Computed values

Within r2SCAN+rVV10, TaRuNiCu [Pmmm] (on the lattice of TaRuPtCu) is found to have an electronic DOS in a window of about ±0.2 eV centered on the Fermi energy of 0.239 states/eV per atom and a largest on-site spin moment of 0.000 μB. HfZrCuIn [I4/mmm] (at 15 GPa) was studied in PBEsol, where its electronic DOS in a window of about ±0.2 eV centered on the Fermi energy equals 0.547 states/eV per atom. PtPdIn [C2/m] (+1.8% shear strain between [010] and [001]) was studied in HISS, where its electronic DOS in a window of about ±0.2 eV centered on the Fermi energy equals 0.224 states/eV per atom, its total energy per atom referenced to zero strain equals 1.173 meV/atom and its shear stress τ equals 1.263 GPa. 1T-TaS2 (+2.4% biaxial strain in the (0001) plane, other dimensions held) was studied in rVV10, where its electronic DOS in a window of about ±0.2 eV centered on the Fermi energy equals 0.633 states/eV per atom, its avg. Fermi velocity v_F equals 4.456 10⁵ m/s, its total energy per atom referenced to zero strain equals 13.21 meV/atom and its average in-plane stress (σ_xx + σ_yy)/2 (tensile > 0) equals 4.095 GPa. Heusler MnCo2Sb [Fm-3m] was studied in LDA, where its electronic DOS in a window of about ±0.2 eV centered on the Fermi energy equals 1.062 states/eV per atom, its avg. Fermi velocity v_F equals 2.241 10⁵ m/s, its electron spin polarization in an energy window around E_F equals -53.61 % and its largest on-site spin moment equals 3.207 μB. Within r2SCAN, Hf2Pb [Cmcm] is found to have an electronic DOS in a window of about ±0.2 eV centered on the Fermi energy of 0.752 states/eV per atom. HfTaW2C4 [Cmmm] (on the lattice of HfTaNb2C4) was studied in WC, where its electronic DOS in a window of about ±0.2 eV centered on the Fermi energy equals 0.382 states/eV per atom. BaAgCu [P-6m2] was studied in r2SCAN, where its electronic DOS in a window of about ±0.2 eV centered on the Fermi energy equals 0.415 states/eV per atom, its avg. Fermi velocity v_F equals 5.629 10⁵ m/s, its orientationally averaged unscreened plasma frequency equals 4.058 eV, its bare in-plane plasma frequency ω_p,ab equals 4.391 eV, its Drude ħω_p (c-axis component) equals 3.292 eV and its directionally averaged resistivity–mean free path product equals 21.76 10⁻¹⁶ Ω m².